## orthorhombic TiW in Cmmm, (001) biaxial strain, ε = -2%
EAM (force field) results
remark: without LO-TO splitting
maximum zone-center phonon frequency (no LO-TO splitting): 287 cm⁻¹

## trigonal MnCo2 in P-3m1, P = 5 GPa
PET-OMAD-S (machine-learned potential) results
minimum optical phonon frequency ω_min at the Γ point (imaginary modes negative): 140.2 cm⁻¹

## orthorhombic ScLiSTe in Pmm2
r2SCAN results
remark: doubtful: the gap is so narrow that the bands may be inverted
effective mass of electrons: 0.27 m_e

## rhombohedral SnSi4 in R3m, (0001) biaxial strain, ε = -0.75%
PBEsol results
ΔE vs. the undeformed cell: 1.268 meV/atom
⟨σ_∥⟩ (tension positive): -1.214 GPa

## BaSnZr2O6 in Pmm2
SevenNet-l3i5 (machine-learned potential) results
remark: without LO-TO splitting
maximum zone-center phonon frequency (no LO-TO splitting): 654 cm⁻¹

## orthorhombic HfF2Br2 in Cmmm
GLLB-SC results
remark: doubtful
harmonic mean of the directional hole effective masses: 1.483 m_e

## monoclinic MgZn2O3 in Cc
PBEsol results
harmonic mean of the directional hole effective masses: 0.726 m_e

## cubic LaAlO3 in Pm-3m
PBEsol results
remark: without LO-TO splitting
maximum zone-center phonon frequency (no LO-TO splitting): 680 cm⁻¹

## monoclinic Ga3PAs2 in Cm, uniaxial strain ε = +1% along [010]
GFN1-xTB (tight binding) results
ΔE vs. the undeformed cell: 0.559 meV/atom
stress along the uniaxial loading direction (positive for tension): 0.783 GPa

## trigonal TiO2 in P3221, (0001) biaxial strain, ε = -1.5%
PBEsol0 results
calculated minimum direct energy gap: 5.902 eV
lab value: unstrained TiO2 (anatase, I41/amd): smallest direct gap = 3.5 eV

## FeSi-type CoSi, +1% biaxial (001) strain at constant perpendicular cell length
PET-OMat-S (machine-learned potential) results
minimum optical phonon frequency ω_min at the Γ point (imaginary modes negative): 167.9 cm⁻¹

## Hf4SnSe10, two-dimensional structure
r2SCAN results
calculated VBM–CBM gap: 0.61 eV